First-principles data

Formula & Space group & System & expt. & Theory & Remark & Net magnetic moment [μB per atom] \\
\hline
MnFe2Pt & Pmm2 & +1.5% uniaxial strain along [010] & - & revTPSS & - & 2.4 \\
Mg14VGa & Amm2 & - & - & PBE+D3(BJ)-ATM & - & 0.2 \\
Cr2Te2P & - & two-dimensional (2D) nanosheet & - & LDA & not the ground state & 0.9 \\
Ni & Fm-3m & - & saturation moment per atom 0.606 μB (at absolute zero) & LDA & - & 0.6 \\
CoPtNi & Imm2 & +1% biaxial strain in the (001) plane & - & PBEsol & - & 0.9 \\
Ba2RuTaO6 & P4/mmm & - & - & PBEsol & - & 0.1 \\
CoPd & C2/m & biaxial ε∥ = +1%, (100) plane & unstrained CoPd (phase not stated): saturation moment per atom 1.16 μB & r²SCAN & - & 1.2 \\
Fe2Co3Ag3 & P4mm & - & - & r²SCAN & - & 1.4 \\
Mn2CoNi & P2/m & - & - & PBEsol & not the ground state & 1.5 \\
Fe3Ni3Si2 & Pmmm & biaxial ε∥ = -1%, (100) plane & - & PBEsol & - & 0.8 \\
RuTaO4 & Cmmm & - & - & WC & - & 0.1 \\
K3Ni2F9 & P6_3/mmc & - & - & PBE+U & - & 0.4 \\
hcp Tm & P63/mmc & - & saturation moment per atom 7.14 μB & PBEsol & - & 1.1 \\
AgInV2O6 & Cmcm & - & - & r²SCAN & - & 0.0 \\
HgCo5O6 & P3m1 & at 8 gigapascals & - & PBEsol & - & 1.1 \\
K2OsI5Br & I4mm & - & - & RPBE & - & 0.2 \\